Calculated properties

Calculations on c-boron monophosphide (+4.5% shear strain between [110] and [001]) with PBEsol+D3(BJ) yield a lowest optical-branch frequency at the BZ center (negative for an imaginary mode) of 805.7 cm⁻¹. Calculations on BaIrRhO₆ (space group P312) with rev-vdW-DF2 yield a density of states within about 0.2 eV of the Fermi energy of 0.655 states/eV per atom. Calculations on Y2Ga2AlN5 (space group R-3m) with PET-OMat-S (machine-learned potential) yield a VRH shear modulus G of 74.66 GPa, a polycrystalline Young's modulus (Hill) of 195.5 GPa, a second-order elastic constant C11 of 309.1 GPa, a second-order elastic constant C12 of 122.7 GPa, a second-order elastic constant C13 of 76.85 GPa and a second-order elastic constant C33 of 368.2 GPa. With rev-vdW-DF2, we obtain for Zr₂TaRu₆Al₃ (space group Cmmm) (on the lattice of Zr2TaRu6In3) a density of states within about 0.4 eV of the Fermi energy of 0.512 states/eV per atom.